Q: What does PBEsol give for NbWO4 (I41md)?
A: The DOS within ~0.4 eV of E_F is 0.331 states/eV per atom, the Voigt–Reuss–Hill shear modulus is 108.1 GPa, the Young's modulus (Voigt–Reuss–Hill average) is 287.4 GPa, the elastic stiffness constant C11 is 543.4 GPa, the elastic stiffness constant C12 is 99.57 GPa and the elastic stiffness constant C13 is 206.0 GPa.

Q: What does HSE06 give for Sr2GeO4 (Fddd)?
A: The lattice parameter along the a axis is 6.579 Å, the lattice constant b is 10.50 Å, the c is 13.03 Å, the density is 4.605 g/cc, the ⟨d_NN⟩ is 1.967 Å and the shortest interatomic distance d_min is 1.764 Å.

Task: estimate the HSEsol result for a neutral Re vacancy in LiLa2ReO6 (P21/c) (40-atom cell).
Answer: calculated widest DOS gap near the Fermi level E_F 2.067 eV, calculated E_gap (HOMO-LUMO) 0.223 eV, net μ_spin per cell 1 Bohr magnetons and largest local spin magnetic moment μ_spin 0.448 Bohr magnetons

Q: What does r²SCAN give for the CoMoTiV(110) surface (No. 216) (film thickness 4.2 Å)?
A: The WF is 4.25 eV.

Q: What does HSE06 give for the CuGaPt₄(110) surface (No. 12) (film thickness 10.8 Å)?
A: The DOS within ~0.2 eV of E_F is 0.351 states/eV per atom.

Q: What does PBEsol give for IrPt₄Sc₅ (No. 123)?
A: The DOS within ~0.4 eV of E_F is 0.620 states/eV per atom.

Task: estimate the TASK result for the InMoO₄(001) surface (No. 14) (film thickness 3.6 Å).
Answer: calculated energy gap 0.89 eV

Q: What does LDA give for a Pb substitutional on vanadium (14-fold site) in NbSi₆Ta₃V₆ (No. 38) (16.7% Pb-doped)?
A: The DOS within ~0.4 eV of E_F is 0.744 states/eV per atom.

Q: What does r²SCAN+rVV10 give for Zr7TaHg8 (I4/mmm) (middle pair) (remark: doubtful: it includes the strain energy of another functional's geometry)?
A: The energy change ΔE on forming the pair from isolated defects is -0.046 eV.

Task: estimate the PBEsol0 result for LiNbO3-type lithium tantalate.
Answer: calculated widest DOS gap near the Fermi level E_F 6.097 eV and calculated E_gap (HOMO-LUMO) 6.097 eV
Measurements on it find a band gap of 4.7 eV.

Task: estimate the TPSS result for As substituting for Si (next to 2 Ir, 2 Ni, 2 Pt and 2 Si) in IrPtNi2Si4 (Pm) (12.5% As).
Answer: DOS within ~0.4 eV of E_F 0.302 states/eV per atom

Q: What does PBEsol give for Ag₂LiMgSc₄ (No. 38)?
A: The calculated energy gap is 0.00 eV.

Task: estimate the r²SCAN result for a neutral Al vacancy defect (8-fold site) in Al₃NiRh₂ (No. 164) (36 atoms per supercell).
Answer: DOS within ~0.4 eV of E_F 0.479 states/eV per atom

Q: What does GW (G0W0@HSE06) give for BaBi₄CaSr₂Zn₂ (No. 8)?
A: The calculated energy gap is 0.29 eV.

Q: What does AM05 give for a Zn substitutional on Ni (4-fold site) in Ge₄Ni₃PtSr₂ (No. 21) (substitution level 1/9) (remark: doubtful: it includes the strain energy of another functional's geometry)?
A: The substitutional energy is 0.20 eV.

Q: What does r²SCAN give for an Ir substitutional on Ta in CGaTa₂ MAX phase (substitution level 1/16)?
A: The DOS within ~0.4 eV of E_F is 0.339 states/eV per atom.

Task: estimate the PBEsol result for the neutral H interstitial in Ga₂MoNb₂ (No. 127) (30-atom supercell, referenced to the pure elements).
Answer: E_f -0.53 eV

Q: What does HSE06 give for the neutral H interstitial in V₂O₅ (vanadium(V) oxide) (No. 43) (O-rich environment, 28 atoms per supercell) (remark: doubtful: it relaxed to a cell whose proportions differ from the given one's by over 8%)?
A: The E_f is -0.55 eV.

Task: estimate the r²SCAN result for a neutral Nb antisite on the Ta site (next to 6 Nb and 2 Ta) in ordered Ta₀.₁₈₇₅Nb₀.₈₁₂₅ (No. 38) (32 atoms per supercell).
Answer: mean outward relaxation of the nearest neighbours around the defect -0.010 Å and maximum host-atom displacement 0.026 Å

Task: estimate the HSE06 result for the ClNaO₃(110) surface (No. 198) (film thickness 9.3 Å).
Answer: ⟨d_NN⟩ 1.653 Å, distance between the top and bottom atomic planes of the slab 9.267 Å and shortest interatomic distance d_min 1.469 Å

Task: estimate the PET-MAD-S 1.6 (machine-learned potential) result for the Ba₂H₆Mg(111) surface (No. 225) (film thickness 9.2 Å).
Answer: E_surf 0.32 J m-2

Q: What does LDA give for a sheet of Y2CI2 (R-3m) (2 layers)?
A: The CBM depth below vacuum is 4.92 eV.

Task: estimate the r²SCAN+D3(BJ) result for V substituting for S in GaS (R-3m) (12.5% V).
Answer: lattice parameter along the a axis 3.574 Å, c 21.94 Å, mean dopant–neighbour distance over the 3 closest atoms 2.572 Å and change in cell volume per atom -6.261 %

Q: What does BEEF-vdW give for the GaIn₂N₅Sc₂(010) surface (No. 71) (film thickness 4.6 Å) (remark: doubtful: it includes the strain energy of another functional's geometry)?
A: The E_surf is 0.79 J m-2.

Q: What does PBEsol give for InNOZn (No. 29)?
A: The formation enthalpy is -0.73 eV/atom.

Task: estimate the PBEsol result for the (0001) surface of Nb2W4Mo3 (P-3m1) (8.2 Å film).
Answer: DOS within ~0.2 eV of E_F 0.875 states/eV per atom

Q: What does r²SCAN give for Co₉TiV₂ (No. 123)?
A: The DOS within ~0.4 eV of E_F is 0.899 states/eV per atom.

Task: estimate the HSE06 result for a neutral Mg antisite on the Pd site in LaMgPdSi₂ (No. 119) (25-atom supercell, referenced to the pure elements) (remark: doubtful: it includes the strain energy of another functional's geometry).
Answer: E_f 1.88 eV

Task: estimate the PBEsol result for a Pd substitutional on Al in L21 AlCo₂Ta (substitution level 1/8).
Answer: substitutional energy 0.88 eV

Q: What does HSE06 give for the CrN₄Ti₂Zr(112̄0) surface (No. 160) (film thickness 6.1 Å)?
A: The magnetization M is 0.35 μ_B/atom.

Task: estimate the vdW-DF-cx result for the CuScZr₄(110) surface (No. 123) (film thickness 4.5 Å) (remark: doubtful: it includes the strain energy of another functional's geometry).
Answer: E_surf 1.76 J m-2

Task: estimate the MACE-MPA-0 (machine-learned potential) result for the Ge₂Mn₆P(101̄0) surface (No. 189) (film thickness 21.9 Å).
Answer: E_surf 1.63 J m-2